Simulation summary

IrLa6O12 in R-3, no. 148, +3% biaxial strain in the (0001) plane, other dimensions held
functional: r2SCAN meta-GGA
mean nearest-neighbor separation: 2.233 angstrom
d_min(La–first shell): 2.378 angstrom
longest La bond length in the first coordination shell: 2.884 angstrom